Calculated properties

formula  symmetry  case  theory  displacement d_max of the most displaced host atom [Å]
TiHfS₂Se₂  P3̄m1, no. 164  neutral hydrogen at an interstitial site (Hᵢ), periodic cell with 24 atoms  PBE+D3(BJ)  0.129